Simulation summary

Co3CuAg2Sn2 (Pmm2)
functional: PBEsol
density of states within about 0.4 eV of the Fermi level: 0.960 states/eV per atom
spin polarisation near the Fermi level: -52.50 %
largest spin moment on one atom: 1.180 μB

cubic BaF2, (111) surface, film 18.0 angstroms in thickness
functional: r²SCAN
ionization energy: 7.60 eV

CoNiGe2Si2 (R-3m), (11-20) surface, film 7.7 angstroms in thickness
functional: PBEsol
work function: 4.92 eV

B2 IrAl (Pm-3m), (110) surface, 12.7 Å film
functional: SevenNet-0 (machine-learned potential)
surface energy: 1.74 J/m2

3R-CuRhO2, (11-20) surface, film 4.6 angstroms in thickness
functional: PW91
ionization energy: 4.50 eV

MnRuP2 (Pmn21), (100) surface, 8.9 Å film
functional: PBE
remark: doubtful
work function: 4.63 eV

HfZrNbN3 (I4mm)
functional: r2SCAN+rVV10
remark: doubtful
density of states within about 0.4 eV of the Fermi level: 0.299 states/eV per atom

ordered Mg0.5Zn0.5O (R-3m), (11-20) surface, film 9.1 angstroms in thickness
functional: PBE
electron affinity: 3.77 eV

CoNi2 (C2/m), (100) surface, film 18.0 angstroms in thickness
functional: PBEsol
density of states within about 0.2 eV of the Fermi level: 1.313 states/eV per atom
spin polarisation near the Fermi level: -76.12 %
largest spin moment on one atom: 1.788 μB

Li7Sn2 (Cmmm), (110) surface, film 11.9 angstroms in thickness
functional: r²SCAN
work function: 3.77 eV

ordered Hf0.25Zr0.75O2 (I-42m), neutral interstitial H atom (H_{i}), 24-atom supercell, referenced to the pure elements
functional: PET-OMat-S (machine-learned potential)
formation energy: 1.79 eV

ordered MgZnSi0.5Ge0.5O4 (Imm2)
functional: SevenNet-l3i5 (machine-learned potential)
volume: 10.3 Å³/atom

LaBi2O4Cl (P4/mmm), neutral La antisite on the Bi site (La_{Bi}), 32-atom supercell, referenced to the pure elements
functional: PBEsol+D3(BJ)
remark: doubtful: it includes the strain energy of another functional's geometry
formation energy: -5.55 eV

TaNbC2 (P4/mmm)
functional: PBEsol
remark: without LO-TO splitting
highest zone-center phonon frequency: 623 cm-1

CdZnGeO4 (Pmma)
functional: PW91
remark: doubtful: it includes the strain energy of another functional's geometry
formation energy: -1.37 eV/atom

InAl5As6 (P-3m1), substitutional Pb impurity at the Al site (Pb_{Al}) (site 2 of 3), 5% Pb-doped
functional: r²SCAN
lattice constant a: 3.811 Å
lattice constant c: 18.48 Å
mean distance from the doped site to its 8 nearest neighbours: 2.907 Å
change in volume per atom: 2.270 %

IrPt2PdSi4 (Pm), neutral Pd vacancy, under +2% of biaxial strain in the (001) plane (on the ordered crystal's own axes), 32-atom cell
functional: rVV10
density of states within about 0.4 eV of the Fermi level: 0.259 states/eV per atom

ordered Ge0.7Si0.3 (R3m)
functional: MACE-MPA-0 (machine-learned potential)
formation energy: 0.01 eV/atom

MgAg3, film, in (111) orientation,, t ≈ 7 Å, outermost Mg atoms replaced with Cd
functional: PBEsol
calculated band gap: 0.00 eV

Ir2AlSi2 (P-3m1), (10-10) surface, film 3.6 angstroms in thickness
functional: PBEsol
density of states within about 0.2 eV of the Fermi level: 0.743 states/eV per atom

MnFeCo2 (Imm2)
functional: MEAM (force field)
volume: 11.5 Å³/atom

CdAs2 (I4122), neutral Cd self-interstitial (Cd_{i}), supercell size: 24 atoms
functional: r²SCAN
largest shift of a host atom: 0.314 Å

SnPtSe4 (P2/m), sheet, 2 layers
functional: LDA
electron affinity: 4.90 eV

C14 Be2Fe (P63/mmc), (10-10) surface, 7.2 Å film
functional: PBEsol
surface energy: 3.22 J/m2

AlBNP (Cm)
functional: PET-OMat-S (machine-learned potential)
volume: 12.0 Å³/atom

Mg2Zn3CdO6 (Cm)
functional: r²SCAN
mean electronic relative permittivity: 4.012
long-wavelength refractive index (mean over directions): 2.003

beta-tin Si (I41/amd), (001) surface, 10.5 Å film
functional: r²SCAN
remark: doubtful: it includes the strain energy of another functional's geometry
surface energy: 0.72 J/m2
expt.: Si (Fd-3m): surface energy = 1.23 J/m² ({111} implied)

PtSeTe (Cm), S substituting for Se (site 2 of 3), 1 in 9
functional: PET-OMAD-S (machine-learned potential)
substitution energy: 0.14 eV

PtGe2 (Pnnm), substitutional As impurity at the Ge site (As_{Ge}), 1/16 substitution
functional: LAK
density of states within about 0.4 eV of the Fermi level: 0.318 states/eV per atom

ZnGa2S4, substitutional Cu impurity at the Zn site (Cu_{Zn}) in a sheet, 1/4 substitution
functional: HSEsol
remark: doubtful
net spin moment of the cell: 1 μB
largest spin moment on one atom: 0.471 μB

AuBiAsCl (R3m)
functional: PBE+D3(BJ)
volume: 25.0 Å³/atom

Sn2PbGe3Si4 (Pm)
functional: PET-MAD-S 1.6 (machine-learned potential)
transverse speed of sound in a polycrystal: 2.528 km/s
elastic Debye temperature: 283.6 K